Computed values

1. trigonal Tl$_{2}$SrPbSi$_{2}$Te$_{6}$ (P-31c), temperature: 600, bands: hse06, carriers: electrons, doping: 19: strained cells' stresses (r²SCAN+rVV10) longitudinal modulus, as AMSET was given it 41 GPa
2. rhombohedral In$_{6}$MoO$_{12}$ (R-3), temperature: 900, bands: hse06, carriers: electrons, doping: 19: strained cells' stresses (r²SCAN) longitudinal modulus, as AMSET was given it 262 GPa
3. rock-salt BaSe, temperature: 300, bands: hse06, carriers: holes, doping: 19: strained cells' stresses (r²SCAN+rVV10) longitudinal modulus, as AMSET was given it 72 GPa
4. tetragonal AgAuGaAlTe$_{4}$ (I-4), temperature: 600, bands: hse06, carriers: holes, doping: 19: strained cells' stresses (r²SCAN+rVV10) longitudinal modulus, as AMSET was given it 79 GPa